orthorhombic AlGa₃P₂As₂ (Fmm2), +1.8% shear strain between [010] and [001] | r²SCAN | total energy per atom referenced to zero strain 1.411 meV per atom | shear stress τ 1.167 GPa
Lu2S2O6ClF (Pm) | PBEsol | static relative permittivity 7.5
tetragonal Ru₂LaBGe₂ (P4/mmm) | LDA | computed energy gap 0.00 eV
Ir2CuZn (P4mm) | PET-MAD-S 1.6 (machine-learned potential) | modulus of rigidity (Hill average) 95.05 GPa | aggregate Young's modulus Y (VRH) 244.5 GPa | elastic modulus C11 378.6 GPa | elastic modulus C12 94.49 GPa | elastic modulus C13 155.3 GPa | elastic modulus C33 201.9 GPa